DFT results

PBEsol predicts that Ag4TeSeS6 (Pm) has a formation energy of 0.01 eV/atom.

r2SCAN+rVV10 gives Pb2AcF7 (I4/mmm) a formation energy of -3.35 eV/atom.

r²SCAN gives Na3TmHg2Pb2 (R3m) a formation energy of -0.32 eV/atom.

r2SCAN+rVV10 predicts that La$_3$Sb$_2$Te (Immm) has a formation energy of -1.67 eV/atom.